Task: estimate the GW (G0W0 from HSE06) result for C2HgN2Te2 (P21/c).
Answer: calculated band gap 3.58 eV

Task: estimate the HSE06 result for PbGe3O8 (#65) (keeping the SnGe3O8 lattice).
Answer: calculated band gap 2.69 eV